| Crystal | Space group | System | Functional | Remark | Basal-plane resistivity due to electron-phonon scattering at 300 K [uOhm cm] | Phonon contribution to the c-axis resistivity at 300 K [uOhm cm] | λ | Electronic MFP λe (T = 300 K) [nm] | measured |
|---|---|---|---|---|---|---|---|---|---|
| MoTaC2 | P-3m1 | on the lattice of MoVC2 | DFT (PBEsol) | - | 22.74 | 24.32 | 0.722 | 3.890 | - |
| 4H-Ag | P63/mmc | started as P63/mmc | DFT (PBEsol) | - | 1.913 | 1.773 | 0.136 | 47.27 | Ag (Fm-3m): resistivity = 1.59 μΩ cm (bulk), resistivity = 1.6 μΩ cm (bulk), electron–phonon coupling constant = 0.1 (empirical, from tunnelling, Tc and specific heat) |
| LaS | P6_3/mmc | - | DFT (PBEsol) | - | 51.24 | 28.86 | 0.432 | 5.531 | LaS (NaCl type, Fm-3m): resistivity = 30 μΩ cm; LaS (cubic, Fm-3m): resistivity = 25 μΩ cm |
| TaW2 | P-3m1 | - | r2SCAN meta-GGA | - | 4.330 | 4.376 | 0.191 | 22.40 | - |
| AlB2-type YB2 | - | - | r2SCAN meta-GGA | - | 14.20 | 15.71 | 0.415 | 9.717 | resistivity = 39 μΩ cm (single crystal, in the basal plane, 293 K), resistivity = 39 μΩ cm (298 K) |
| HfZrCAs | P3m1 | - | DFT (PBEsol) | doubtful | 79.51 | 184.4 | 1.129 | 1.831 | - |
| infinite-layer CaCuO2 | - | - | DFT (PBEsol) | - | 4.269 | 236.8 | 0.110 | 30.61 | - |
| C15 HfW2 | - | +0.5% uniaxial strain along [111] | DFT (PBEsol) | - | 11.04 | 11.10 | 0.211 | 15.16 | - |
| Cu3Sn | P63/mmc | on the lattice of Ni3Sn | DFT (PBEsol) | - | 4.502 | 3.860 | 0.203 | 21.58 | unstrained Cu3Sn (phase not stated): resistivity = 8.93 μΩ cm (298 K), resistivity = 8.9 μΩ cm |
| TaMo | P4/nmm | - | r2SCAN meta-GGA | - | 5.752 | 6.756 | 0.310 | 13.07 | - |
| Al | Fm-3m | -2% uniaxial strain along [001] | r2SCAN meta-GGA | - | 2.028 | 2.029 | 0.363 | 28.49 | unstrained Al (Fm-3m): resistivity = 2.8 μΩ cm (293 K), electron–phonon coupling constant = 0.38 (by McMillan's formula); unstrained Al (fcc, Fm-3m): resistivity = 2.7 μΩ cm (bulk) |
| AuAg2Cd | P-3m1 | on the lattice of AuAg2In | DFT (PBEsol) | - | 5.903 | 5.259 | 0.284 | 19.68 | - |
| NbRu2Al | P4/mmm | - | r2SCAN meta-GGA | - | 11.17 | 25.82 | 0.278 | 24.88 | - |
| MoVC2 | P-3m1 | - | DFT (PBEsol) | - | 34.03 | 34.04 | 0.830 | 2.415 | - |
| Ti2InN MAX phase | - | - | r2SCAN meta-GGA | - | 33.24 | 35.72 | 0.439 | 6.670 | - |